Calculated properties

With HSE, we obtain for ordered In0.5Al0.25Ga0.25Te0.75Se0.25 (space group Cm) a theoretical density of 5.226 g/cm^3, a mean distance to the closest neighbouring atom of 2.663 Å, a unit-cell parameter a of 6.622 Å, a length of lattice vector b of 12.68 Å, a lattice constant c of 6.824 Å and a lattice parameter β (conventional cell) of 119.1 degrees.
With r²SCAN, we obtain for TaNb2TiC3 (space group R3m) a theoretical density of 8.738 g/cm^3, a mean distance to the closest neighbouring atom of 2.183 Å, a unit-cell parameter a of 3.126 Å, a lattice constant c of 30.37 Å and a mean Ta-site bond distance (CN = 6) of 2.228 Å.
With r²SCAN, we obtain for HfMo (space group Cmm2) a theoretical density of 12.35 g/cm^3, a mean distance to the closest neighbouring atom of 2.696 Å, a unit-cell parameter a of 3.285 Å, a length of lattice vector b of 4.914 Å, a lattice constant c of 13.72 Å and a mean distance between the Hf site and its first-shell neighbors of 3.101 Å.
With r²SCAN, we obtain for In2Ge2ScGaTe6 (space group C2) a theoretical density of 6.036 g/cm^3, a mean distance to the closest neighbouring atom of 2.950 Å, a unit-cell parameter a of 7.458 Å, a length of lattice vector b of 13.15 Å, a lattice constant c of 7.418 Å and a lattice parameter β (conventional cell) of 108.4 degrees.
Calculations on Cd4Mg3S5Se2 (space group R3m) with r²SCAN yield a theoretical density of 3.953 g/cm^3, a mean distance to the closest neighbouring atom of 2.512 Å, a unit-cell parameter a of 4.154 Å, a lattice constant c of 70.88 Å and a mean Cd-site bond distance (CN = 4) of 2.553 Å.
With r²SCAN, we obtain for Co2NiAl (space group P4/mmm) a theoretical density of 7.511 g/cm^3, a mean distance to the closest neighbouring atom of 2.424 Å, a mean interatomic distance between nickel and its 12 nearest neighbouring atoms of 2.521 Å and a mean interatomic distance between cobalt and its 12 nearest neighbouring atoms of 2.521 Å.
Calculations on BS (space group Fmm2) with HSE06+D3 yield a theoretical density of 2.603 g/cm^3, a mean distance to the closest neighbouring atom of 1.827 Å, a unit-cell parameter a of 3.015 Å, a length of lattice vector b of 13.90 Å, a lattice constant c of 5.218 Å and a mean S-site bond distance (CN = 3) of 1.930 Å.
With HSE, we obtain for Mo2AlTlO8 (space group P-3m1) a theoretical density of 4.465 g/cm^3, a mean distance to the closest neighbouring atom of 1.870 Å, a unit-cell parameter a of 5.557 Å, a lattice constant c of 7.667 Å and a mean Tl-site bond distance (CN = 12) of 3.183 Å.
Calculations on ordered Cu2ZnSnSe0.5S3.5 (space group Pm) with r²SCAN yield a theoretical density of 4.754 g/cm^3, a mean distance to the closest neighbouring atom of 2.322 Å, a unit-cell parameter a of 6.346 Å, a length of lattice vector b of 7.646 Å, a lattice constant c of 6.664 Å and a lattice parameter β (conventional cell) of 90.01 degrees.
Calculations on Ga3SbN3As (space group P3m1) with r²SCAN yield a theoretical density of 6.277 g/cm^3, a mean distance to the closest neighbouring atom of 2.031 Å, a unit-cell parameter a of 3.173 Å, a lattice constant c of 13.59 Å and a mean distance between the Sb site and its first-shell neighbors of 2.169 Å.
With r²SCAN, we obtain for Ni8MoCr (space group P4/m) a theoretical density of 9.396 g/cm^3, a mean distance to the closest neighbouring atom of 2.462 Å, a unit-cell parameter a of 5.596 Å, a lattice constant c of 3.485 Å, a mean interatomic distance between chromium and its 12 nearest neighbouring atoms of 2.464 Å and a mean interatomic distance between molybdenum and its 12 nearest neighbouring atoms of 2.513 Å.
Calculations on SrSe3 (space group Pc) with GGA-PBEsol yield a theoretical density of 4.930 g/cm^3, a mean distance to the closest neighbouring atom of 2.576 Å, a unit-cell parameter a of 5.118 Å, a length of lattice vector b of 7.359 Å, a lattice constant c of 7.438 Å and a lattice parameter β (conventional cell) of 128.7 degrees.
Calculations on IrTiGeSi (space group Cmmm) with r²SCAN yield a theoretical density of 9.808 g/cm^3, a mean distance to the closest neighbouring atom of 2.606 Å, a unit-cell parameter a of 6.258 Å, a length of lattice vector b of 12.78 Å, a lattice constant c of 2.885 Å and a mean Ti-site bond distance (CN = 13) of 2.825 Å.
With GGA-PBEsol, we obtain for Pt3Ru (space group Pm-3m) a theoretical density of 19.54 g/cm^3, a mean distance to the closest neighbouring atom of 2.742 Å, a unit-cell parameter a of 3.878 Å, a mean interatomic distance between platinum and its 12 nearest neighbouring atoms of 2.742 Å and a mean interatomic distance between ruthenium and its 12 nearest neighbouring atoms of 2.742 Å.
With r²SCAN, we obtain for InZn2CdSr (space group Imm2) a theoretical density of 6.263 g/cm^3, a mean distance to the closest neighbouring atom of 2.818 Å, a unit-cell parameter a of 4.490 Å, a length of lattice vector b of 4.517 Å, a lattice constant c of 11.65 Å and a mean Cd-site bond distance (CN = 5) of 2.809 Å.
Calculations on PdSiGe (space group Pmn21) with r²SCAN yield a theoretical density of 6.858 g/cm^3, a mean distance to the closest neighbouring atom of 2.434 Å, a unit-cell parameter a of 2.846 Å, a length of lattice vector b of 5.844 Å, a lattice constant c of 6.031 Å and a mean Pd-site bond distance (CN = 8) of 2.592 Å.